[r2SCAN+rVV10] InGeS3 [P-31m]: modulus of rigidity (G) = 19 GPa, tensile modulus = 49 GPa
[r2SCAN+rVV10] AlGeTe3 [R-3]: modulus of rigidity (G) = 18 GPa, tensile modulus = 45 GPa
[r2SCAN+rVV10] Ga8SbAs7 [P-42m]: modulus of rigidity (G) = 46 GPa, tensile modulus = 113 GPa
[DFT (r2SCAN)] ErMn2Ge2 [I4/mmm]: modulus of rigidity (G) = 50 GPa, tensile modulus = 125 GPa
[DFT (r2SCAN)] ScHf2N3 [Immm]: modulus of rigidity (G) = 186 GPa, tensile modulus = 450 GPa
[DFT (r2SCAN)] Cu2HgO2 [P43212]: modulus of rigidity (G) = 13 GPa, tensile modulus = 38 GPa
[r2SCAN+U] FeV2O6 [P-1]: modulus of rigidity (G) = 48 GPa, tensile modulus = 123 GPa
[DFT (r2SCAN)] Co2TiGa [Fm-3m]: modulus of rigidity (G) = 110 GPa, tensile modulus = 274 GPa
[DFT (r2SCAN)] yttrium digermanate [P21/c]: modulus of rigidity (G) = 54 GPa, tensile modulus = 141 GPa
[DFT (r2SCAN)] PbIn2O5 [Cmcm]: modulus of rigidity (G) = 44 GPa, tensile modulus = 119 GPa
[DFT (r2SCAN)] Mn2FeGa3 [Cmce]: modulus of rigidity (G) = 70 GPa, tensile modulus = 173 GPa
[r2SCAN+rVV10] Tl2HfTe3 [P21/m]: modulus of rigidity (G) = 17 GPa, tensile modulus = 43 GPa
[r2SCAN+rVV10] KTbCdTe3 [Cmcm]: modulus of rigidity (G) = 11 GPa, tensile modulus = 29 GPa
[DFT (PBEsol)] ScCoSi [Pnma]: modulus of rigidity (G) = 84 GPa, tensile modulus = 212 GPa
[DFT (r2SCAN)] TiCo4Al3 [I4/mmm]: modulus of rigidity (G) = 123 GPa, tensile modulus = 299 GPa
[r2SCAN+rVV10] ordered Ba1.5Ca1.5SbN [P63/mmc]: modulus of rigidity (G) = 38 GPa, tensile modulus = 91 GPa